bare TiSi2(001) (C54 phase) vs OH-terminated amorphous HfO2 (6.7 groups/nm²), initial uptake of tetrakis(dimethylamido)hafnium after the inhibitor (dimethylamino)trimethylsilane (100 Pa; a layer with a one-molecule gap in each cell wherever it stays), precursor partial pressure 10 Pa; transition-state theory on r2SCAN+rVV10 (no better than guessing on published processes) (remark: this method missed its lab check on sticking probabilities; first steps on ideal surfaces, not a film's selectivity; one patch of a glass that a learned potential made; the slab has a lower form; this approach missed its lab check on selectivity; uptake on HfO2 is rough; uptake on TiSi2(001) is rough); decades of uptake selectivity, TiSi2(001) over HfO2, at 150 °C 0.0; decades of uptake selectivity, TiSi2(001) over HfO2, at 250 °C 0.0